formula & space group & theory & cell length a [Å] & lattice constant b [Å] & lattice parameter c [Å] & D$_{calc}$ [g/cm3] & mean nearest-neighbour (NN) spacing [Å] & shortest bond length from O to its first coordination sphere [Å] \\
\hline
ordered Ta$_{0.25}$Nb$_{0.75}$O$_2$ & Cmmm & PBEsol & 6.949 & 6.962 & 5.785 & 6.973 & 2.009 & 1.992 \\